DFT results

1. amorphous InGaZnO4 quenched at 270 K/ps, Ga atom (bonded to 4 O; 3.72 Å from the defect) at an O vacancy holding two H (charge 0; as two H on metals; the missing O was bonded to 1 In, 1 Ga and 2 Zn; nearest metals Ga at 1.9 Å, Zn at 2.1 Å, Zn at 3.1 Å, In at 3.3 Å and In at 3.4 Å): LAK on r²SCAN geometries (remark: such values missed their lab check; a learned potential made the glass; includes a lasting rearrangement of the glass) ⁷¹Ga C_Q 22.0 MHz